First-principles data

| Crystal | Symmetry | System | Method | Result |
|---|---|---|---|---|
| BaPtAg2In4 | R-3m | - | r2SCAN | Vzz(Pt) -4.93 ×10²¹ V/m²; Pt quadrupolar asymmetry parameter ηQ 0.00 |
| hexagonal-diamond Ge | P63/mmc | holes | HSE06+SOC | (PF/τ)_max (300 K) 3.0 ×10¹⁰ W/(m K² s); (PF/τ)_max (600 K) 11 ×10¹⁰ W/(m K² s); (PF/τ)_max (900 K) 23 ×10¹⁰ W/(m K² s) |
| SmAuGe | P63mc | 197Au Mössbauer spectrum | r2SCAN | gold quadrupole splitting Δ 3.35 mm/s; Vzz(Au) 31.6 ×10²¹ V/m²; Au quadrupolar asymmetry parameter ηQ 0.00 |
| Yb/α-Ga2O3(11-20) Schottky contact | - | - | r2SCAN | interface energy per unit area -7.60 J m-2 |